Calculated properties

| crystal | case | theory | remark | result |
|---|---|---|---|---|
| gas-phase reaction TeH(tBu) → TeH2 + Me2C=CH2 | - | ωB97M(2)//PBE0-D3(BJ) | not checked against measurements | activation enthalpy at 298 K (one step) 220.3 kJ/mol |
| gas-phase reaction Al(CH3)3 + cyclo[NHSiH2NHSiH2] → Al(cyclo[NSiH2NHSiH2])(CH3)2 + CH4 | second reactant: a molecular model of a silazane ring of two Si; surface modeled: silicon nitride | PBE0-D3(BJ)//ωB97X-D3(BJ) | not checked against measurements; a structure keeps a stray imaginary mode | activation enthalpy at 298 K (from separated reactants, singlet path) -9.8 kJ/mol |
| gas-phase reaction AlH2(NiPr2) → AlH2(NHiPr) + propene | - | CCSD(T)//PBE0-D3(BJ) | not checked against measurements | activation enthalpy at 298 K (one step) 294.6 kJ/mol |
| gas-phase ligand-exchange reaction SiCl4 + Al(CH3)3 → SiCl3CH3 + Al(CH3)2Cl | - | CCSD(T)//ωB97X-D3(BJ) | not checked against measurements | activation enthalpy at 298 K (from separated reactants, singlet path) 79.4 kJ/mol |
| the gas-phase reaction Al(Me-amd)(C2H5)2 → AlH(Me-amd)(C2H5) + C2H4 | Me-amd: N,N'-dimethylacetamidinate | PBE0-D3(BJ) | the same calculation in ωB97M-V missed its lab check on main-group barriers | activation enthalpy at 298 K (one step) 196.1 kJ/mol; activation entropy at 298 K and 1 bar (one step) -15 J/(mol K) |
| gas-phase reaction SbH2(NH2) → SbH + NH3 | - | ωB97M-V//PBE0-D3(BJ) | not checked against measurements; the products need a change of spin | activation enthalpy at 298 K (one step) 192.5 kJ/mol; Gibbs energy of activation at 298 K and 1 bar (one step) 192 kJ/mol; Gibbs energy of activation at 500 K and 1 bar (one step) 192 kJ/mol; Gibbs energy of activation at 700 K and 1 bar (one step) 192 kJ/mol |
| the gas-phase reaction Ge(NEt2)2 → GeH(NEt2) + EtN=CHMe | - | ωB97M(2)//PBE0-D3(BJ) | not checked against measurements | activation enthalpy at 298 K (one step) 137.6 kJ/mol |
| gas-phase abstraction CuI + H → Cu + HI | - | ωB97M-V//ωB97X-D3(BJ) | this method missed its lab check on activation energies; the saddle lies below the separated products | activation enthalpy at 298 K (from separated reactants, doublet path) -38.6 kJ/mol |
| gas-phase oxidative addition Rh(C2H4)Cp + NH3 → RhH(C2H4)(NH2)Cp | - | ωB97M-V//ωB97X-D3(BJ) | this method missed its lab check on activation energies | activation enthalpy at 298 K (from separated reactants, singlet path) 31.6 kJ/mol |
| gas-phase reaction Al(CH3CH(CH2)CH3)Cl2 → Al(CH3)Cl2 + CH3CHCH2 | - | PBE0-D3(BJ) | the same calculation in ωB97M-V missed its lab check on main-group barriers | activation enthalpy at 298 K (one step) 142.2 kJ/mol; activation entropy at 298 K and 1 bar (one step) -16 J/(mol K) |
| gas-phase reaction Ta(NEt2)5 + H2O → Ta(NEt2)4(OH) + HNEt2 | - | r2SCAN-D4//PBE0-D3(BJ) | not checked against measurements; the reactants first form a complex; the barrier from the reactants' complex may be much higher | activation enthalpy at 298 K (one step, from separated reactants) -6.9 kJ/mol |
| gas-phase conversion of AlH(CH3)2 to Al(SiCl3)(CH3)2 via silylation by Si2Cl6 with release of SiHCl3 | - | r2SCAN-D4//ωB97X-D3(BJ) | not checked against measurements; a far lower saddle may exist | activation enthalpy at 298 K (from separated reactants, singlet path) 49.0 kJ/mol |
| gas-phase reaction AlH(CH3)Br → Al(CH3) + HBr | - | r2SCAN-D4//PBE0-D3(BJ) | the same calculation in ωB97M-V missed its lab check on main-group barriers; the saddle lies below the separated products | activation enthalpy at 298 K (one step) 260.4 kJ/mol |
| the gas-phase reaction AlH3(NEtMe2) + NH3 → AlH2(NH2)(NEtMe2) + H2 | - | ωB97M-V//PBE0-D3(BJ) | not checked against measurements; the barrier from the reactants' complex may be much higher | activation enthalpy at 298 K (one step, from separated reactants) 73.9 kJ/mol; Gibbs energy of activation at 298 K and 1 bar (one step, from separated reactants) 119 kJ/mol; Gibbs energy of activation at 500 K and 1 bar (one step, from separated reactants) 150 kJ/mol; Gibbs energy of activation at 700 K and 1 bar (one step, from separated reactants) 180 kJ/mol |
| gas-phase reaction Hf(NEtMe)4 + HF → HfF(NEtMe)3 + HNEtMe | - | ωB97M(2)//PBE0-D3(BJ) | not checked against measurements; the reactants first form a complex; a lower saddle may have been missed; the barrier from the reactants' complex may be much higher | activation enthalpy at 298 K (one step, from separated reactants) -46.6 kJ/mol |
| gas-phase reaction BiH2(NEt2) → BiH + HNEt2 | - | ωB97M(2)//PBE0-D3(BJ) | not checked against measurements; the products need a change of spin | activation enthalpy at 298 K (one step) 129.5 kJ/mol |
| the gas-phase reaction GaMe2(NHiPr) → GaHMe2 + HN=CMe2 | - | PBE0-D3(BJ) | not checked against measurements; the saddle lies below the separated products | activation enthalpy at 298 K (one step) 133.4 kJ/mol; activation entropy at 298 K and 1 bar (one step) -13 J/(mol K) |
| the gas-phase oxidative addition MoCp2 + SiH2Cl2 → MoH(SiHCl2)Cp2 | - | PBE0-D3(BJ)//ωB97X-D3(BJ) | the same calculation in ωB97M-V missed its lab check on activation energies; spin-contaminated | activation enthalpy at 298 K (from separated reactants, singlet path) 12.7 kJ/mol |
| gas-phase reaction CH3NHCH2CH2N(CH3)CH3 → CH3N(CH3)CHCH2 + CH3NH2 | - | r2SCAN-D4//PBE0-D3(BJ) | the same calculation in ωB97M-V missed its lab check on main-group barriers | activation enthalpy at 298 K (one step) 254.7 kJ/mol |
| gas-phase reaction C6H5NH2 + cyclo[CH2SiH2CH2SiH2] → C6H5NHSiH2CH2SiH2CH3 | second reactant: a molecular model of a carbosilane ring of two Si; surface modeled: a low-k organosilicate | PW6B95-D3(BJ)//ωB97X-D3(BJ) | not checked against measurements | activation enthalpy at 298 K (from separated reactants, singlet path) 139.6 kJ/mol |
| the gas-phase silylation TiF4 + Si2Cl6 → Ti(SiCl3)F3 + SiCl3F | - | PBE0-D3(BJ)//ωB97X-D3(BJ) | not checked against measurements; a far lower saddle may exist | activation enthalpy at 298 K (from separated reactants, singlet path) 191.8 kJ/mol |
| the gas-phase protolysis Pt(acac)2 + HI → Pt(acac)I + Hacac | Hacac: acetylacetone (enol), acac: acetylacetonate | r2SCAN-D4//ωB97X-D3(BJ) | the same calculation in ωB97M-V missed its lab check on activation energies; the saddle lies below the separated products | activation enthalpy at 298 K (from separated reactants, singlet path) 92.5 kJ/mol |
| gas-phase ligand-exchange reaction SiF4 + Zn(C2H5)2 → SiF3CH2CH3 + Zn(C2H5)F | - | PBE0-D3(BJ)//ωB97X-D3(BJ) | not checked against measurements | activation enthalpy at 298 K (from separated reactants, singlet path) 75.1 kJ/mol |
| gas-phase reaction Zr(N(CH3)2)3Cp → ZrH(N(CH3)2)2Cp + CH3NCH2 | - | r2SCAN-D4//PBE0-D3(BJ) | the same calculation in ωB97M-V missed its lab check on main-group barriers; the saddle lies below the separated products | activation enthalpy at 298 K (one step) 180.2 kJ/mol |